First-principles data

MnFe3Ni4 [P2/m] | DFT-r2SCAN | DOS within ~0.4 eV of E_F: 0.598 states/eV per atom | spin polarisation near the Fermi level: -52.43 % | maximum local spin moment: 3.639 Bohr magnetons